Calculated properties

Task: estimate the DFT-r2SCAN result for tetragonal Hf4NbN5 [I4/m].
Answer: ΔH_f -1.8 eV per atom

Q: What does DFT-r2SCAN give for orthorhombic Cs2NiPo2 [Immm]?
A: The ΔH_f is -0.6 eV per atom.

Task: estimate the optB86b-vdW result for trigonal ordered Hf0.375Zr0.5Ti0.125N [P3m1] (remark: doubtful: it includes the strain energy of another functional's geometry).
Answer: ΔH_f -1.9 eV per atom

Q: What does DFT-PBEsol give for monoclinic CuAlSeTe [Cc]?
A: The ΔH_f is -0.4 eV per atom.

Task: estimate the OFR2 result for tetragonal PdAu2In [I-4m2] (remark: doubtful: it includes the strain energy of another functional's geometry).
Answer: ΔH_f -0.3 eV per atom

Task: estimate the r2SCAN+D3(BJ) result for a two-dimensional crystal of monoclinic NaTaOCl4 [C2/m] (1-layer).
Answer: ΔH_f -2.0 eV per atom

Task: estimate the rVV10 result for monoclinic ordered Hf0.5Ti0.5Te2 [P2/m].
Answer: ΔH_f -0.7 eV per atom

Q: What does DFT-r2SCAN give for cubic MgV4S8 [F-43m]?
A: The ΔH_f is -1.2 eV per atom.

Task: estimate the DFT-PBEsol result for trigonal Ti3IrCo2 [P-3m1].
Answer: ΔH_f -0.6 eV per atom

Q: What does r2SCAN+rVV10 give for Ta4SeS11 [Pm] (remark: doubtful: it includes the strain energy of another functional's geometry)?
A: The ΔH_f is -1.0 eV per atom.

Task: estimate the DFT-PBEsol result for tetragonal Rh3BSn [P4/mbm].
Answer: ΔH_f -0.4 eV per atom

Task: estimate the MACE-MPA-0 (machine-learned potential) result for orthorhombic Li4OBrCl [Cmcm].
Answer: ΔH_f -1.8 eV per atom